Computed values

With r2SCAN with the gap of HSE06, with independent particles, we obtain for chalcopyrite CuAlS2 (I-42d) a n<sub>max</sub> at 1310 nm of 2.39.
Calculations on Al1 Cu1 S1 Se1 (I2<sub>1</sub>2<sub>1</sub>2<sub>1</sub>, no. 24) with r2SCAN with the gap of HSE06, with independent particles yield a n<sub>max</sub> at 1310 nm of 2.46.
With r2SCAN with the gap of HSE06, with independent particles, we obtain for Cu2InAlSeS3 (P1) a n<sub>max</sub> at 1310 nm of 2.61.
Calculations on thallium(I) selenide (P31m, no. 157) with r2SCAN with the gap of HSE06, with independent particles yield a n<sub>max</sub> at 1310 nm of 4.23.
Calculations on silicon ditelluride (I-42d, no. 122) with r2SCAN with the gap of HSE06, with independent particles yield a n<sub>max</sub> at 1310 nm of 3.15.
With r2SCAN with the gap of HSE06, with independent particles, we obtain for Cu1 La1 Se2 (P2<sub>1</sub>/c, no. 14) a n<sub>max</sub> at 1310 nm of 3.05.
Calculations on Be3 O4 Sr1 (P-62c, no. 190) with r2SCAN with the gap of HSE06, with independent particles yield a n<sub>max</sub> at 1310 nm of 1.71.